Computed values

1T-niobium(IV) sulfide by mBEEF → mean density of states in a window of roughly ±0.4 eV centred on E_F 0.518 states/eV per atom
orthorhombic CuAgP2Se2 in Pmc21 by r2SCAN → mean density of states in a window of roughly ±0.4 eV centred on E_F 0.154 states/eV per atom, formation energy referenced to the Pnma phases of CuPSe and AgPSe 20.26 meV/atom
tetragonal SrRuP in P4/nmm, neutral P vacancy, 24 atoms per supercell by r2SCAN+rVV10 → mean density of states in a window of roughly ±0.4 eV centred on E_F 0.624 states/eV per atom
trigonal NbW3S5Te3 in P3m1, neutral Te vacancy (site 3 of 3), 36 atoms per supercell by MS1 → mean density of states in a window of roughly ±0.4 eV centred on E_F 0.177 states/eV per atom
tetragonal Ba2Au5As3 in P-4m2 by HSE06 → mean density of states in a window of roughly ±0.4 eV centred on E_F 0.233 states/eV per atom
orthorhombic Ta2NbMoB4 in Amm2, neutral B vacancy (site 2 of 3), 24 atoms per supercell by r2SCAN+SOC → mean density of states in a window of roughly ±0.4 eV centred on E_F 0.226 states/eV per atom
tetragonal TaRh2 in I41/amd by HSE06 → mean density of states in a window of roughly ±0.4 eV centred on E_F 0.389 states/eV per atom
Ti2Ni2Ag in P4/mbm, Zr substituting for Ti, 1 in 12 by PBEsol → mean density of states in a window of roughly ±0.4 eV centred on E_F 0.838 states/eV per atom
trigonal Si3GeSn2 in P3m1, Sb-for-Sn substitution (site 1 of 4), 1 in every 12 substituted by r2SCAN → mean density of states in a window of roughly ±0.4 eV centred on E_F 0.195 states/eV per atom
PtTe in R-3m, W substituting for Pt, 1 in 14 by HSE06 → mean density of states in a window of roughly ±0.4 eV centred on E_F 0.360 states/eV per atom
monoclinic Nb5Al in C2/m, Sn-for-Al substitution, 1 in every 4 substituted by PBEsol → mean density of states in a window of roughly ±0.4 eV centred on E_F 0.896 states/eV per atom
La4IrSe2S in P2/m by HSE06 → mean density of states in a window of roughly ±0.4 eV centred on E_F 0.454 states/eV per atom